First-principles data

formula, case, theory, remark, result
an O vacancy with added H and OH near the interface of amorphous SiO2 on amorphous InGaZnO4 (model 2), 1.7 Å into the amorphous SiO2 from interface 1, HISS, one site in one model; a lower structure may be missing; not checked against measurements, binding energy (positive if bound) relative to a free H atom and a free OH radical (charge 0 before and after) 8.32 eV; binding energy (positive if bound) relative to a free H atom and a free OH radical (Fermi level at the CBM of amorphous InGaZnO4) 8.32 eV
an O vacancy with added H and OH near the interface of HfO2/SiO2 on Si0.75Ge0.25(001) strained to Si, "0.1 Å into the amorphous SiO2 from interface 1, the upper (001) face of Si0.75Ge0.25 against SiO2", DFT (r2SCAN), one site in one model; a lower structure may be missing; not checked against measurements, binding energy (positive if bound) relative to a free H atom and a free OH radical (charge 0 before and after) 6.20 eV; binding energy (positive if bound) relative to a free H atom and a free OH radical (Fermi level at the VBM of Si0.75Ge0.25) 6.20 eV; binding energy (positive if bound) relative to a free H atom and a free OH radical (Fermi level at mid-gap of Si0.75Ge0.25) 6.20 eV; binding energy (positive if bound) relative to a free H atom and a free OH radical (Fermi level at the CBM of Si0.75Ge0.25) 6.20 eV